Simulation summary

Crystal & Symmetry & Case & Method & Remark & Result \\
\hline
InLa₃O₆ & Cmc2₁, no. 36 & - & r2SCAN & - & first-neighbor distance r(In–O) 2.03 Å; first-neighbor distance r(La–O) 2.37 Å \\
La11Y5O24 & C2 & (110) surface, ending in La3O4 over LaO2, from the bulk band edges & HSE06 & - & EA 0.1 eV \\
Bi₂S₂Te & R3m, no. 160 & Eu on the Bi site (Eu_{Bi}), at (0, 0, 0.21), Wyckoff 3a & r2SCAN+rVV10 with HSE06 band edges & - & N_unpaired (q = 0) 6; N_unpaired (q = -1) 7 \\
Al₃NO₃ & R-3m, no. 166 & Si on the Al site (Si_{Al}), Wyckoff 9d, x = 0.5, y = 0, z = 0.5, optimal growth conditions for forming this defect & r2SCAN with HSE06 band edges & further charges may be stable & energy of formation for net charge +1 with the electron chemical potential at the VBM -2.33 eV; energy of formation for net charge -1 with the electron chemical potential at the VBM 8.93 eV \\
BaIn₂O₄ & P2₁/m, no. 11 & In vacancy defect (Vac_{In}), Wyckoff position 2e at (0.84, 0.25, 0.89) & r2SCAN with HSE06 band edges & - & emission FWHM at 300 K for electron capture in charge state -2 0.57 eV \\
ilmenite-type MgO₃Sn & R-3, no. 148 & N on the O site (N_{O}) & r2SCAN with HSE06 band edges & - & E(3+/2+) - E_VBM 1.19 eV; E_CBM - E(3+/2+) 3.32 eV; E(0/1-) - E_VBM 2.84 eV; E_CBM - E(0/1-) 1.68 eV \\
BaS3 & P-421m & N on S's site, site 4e at 0.18 0.68 0.48 & r2SCAN+rVV10 with HSE06 band edges & - & emission FWHM at 300 K for hole capture in charge state -1 0.42 eV \\
IrMn₅(010) & Cmmm, no. 65 & terminated by 2 Mn over MnIr & r2SCAN & - & E_vac − EF 4.2 eV \\
β-F₃Y(001) & - & terminated by 2 F over F, from the bulk band edges & HSE06 & - & EA -0.2 eV \\
BaY₂Zn₃ & P4/mmm, no. 123 & neutral Ba vacancy defect (Vac_{Ba}), barium-rich environment & r2SCAN & - & ΔEf without atomic relaxation 1.74 eV \\
brownmillerite-type In₂O₅Sr₂(110) & - & terminated by half a plane of In over O, from the bulk band edges & r2SCAN & - & EA 2.4 eV \\
PdCu3N & Pm-3m & (110) surface, ending in PdCuN over 2 Cu & r2SCAN & - & E_vac − EF 5.1 eV \\
C₇H₁₂Li₂O₁₁S(1-10) & P-1, no. 2 & terminated by O over H, from the bulk band edges & r2SCAN+rVV10 & - & EA 3.1 eV \\
Ag₂BaS₂ & P-3m1, no. 164 & F on the S site (F_{S}) & HSE06 & - & E(1+/0) - E_VBM 1.95 eV; E_CBM - E(1+/0) 0.01 eV \\
FeB-type SiTi & - & isolated Ga impurity & r2SCAN & it replaces Si & ΔH_soln (at solute saturation) 0.17 eV; solute relaxation volume 3.0 Å³ per solute atom \\
GeKS₄Y(001) & P2₁, no. 4 & terminated by K over S, from the bulk band edges & HSE06 & - & EA 1.3 eV \\